First-principles data

We ran r2SCAN+rVV10 on r2SCAN geometries on one impact of a neutral 75 eV Ar atom on bare W(110) (incident along the normal, on a line that passes 0.87 Å from W at the top and 0.84 Å from W 2.1 Å below the top, slab at 0 K, at the moment of the greatest force on the projectile) (remark: not checked against measurements; one trajectory, not a mean) and found that its potential energy V (zero for the slab at rest with the projectile far away) is 39.70 eV.
When one impact of a neutral 25 eV N atom on monoclinic-phase HfO₂(-111) without adsorbates (incidence along the normal, b = 1.69 Å to O at the top and b = 0.10 Å to Hf at depth 0.9 Å below the top, aimed 0.1 Å from the highest Hf atom, slab at 0 K, when the force on the projectile is greatest) is calculated with r2SCAN+rVV10 on r2SCAN geometries (remark: not checked against measurements; one trajectory, not a mean), the potential energy V (zero for the slab at rest with the projectile far away) is 22.91 eV.
When one impact of a neutral 50 eV Ar atom on Si(100)-(2×1), with one F on each dimer atom (incident at 75° from the normal, on a line that passes 0.63 Å from F 1.5 Å above the top and 1.83 Å from F 1.5 Å above the top, slab at 0 K, at the moment of the greatest force on the projectile) is calculated with HSE06 on r2SCAN geometries (remark: not checked against measurements; one trajectory, not a mean), the potential energy V (zero for the slab at rest with the projectile far away) is 13.71 eV.
We ran PBEsol on r2SCAN geometries on one impact of a neutral 50 eV Ar atom on restructured amorphous Si₃N₄ with fluorine and NH (incident at 75° from the normal, on a line that passes 1.95 Å from F 0.4 Å below the top and 1.99 Å from H 0.7 Å above the top, slab at 0 K, at the moment of the greatest force on the projectile) (remark: not checked against measurements; one trajectory, not a mean; a learned potential made the glass) and found that its potential energy V (zero for the slab at rest with the projectile far away) is 6.80 eV.